DFT results

Within AM05, SnGe3Si4C8 [R3m] (remark: doubtful: it includes the strain energy of another functional's geometry) is found to have a mixing enthalpy with respect to R3m SnSiC2 and R3m GeSiC2 of 16.97 meV atom⁻¹.